PET-OMAD-S (machine-learned potential) run on Sr2NbTiO6 (P4/mmm), +4.5% (100) biaxial strain, out-of-plane dimension fixed finished: strain energy per atom = 59.73 meV per atom, mean biaxial stress (tension positive) = 15.31 GPa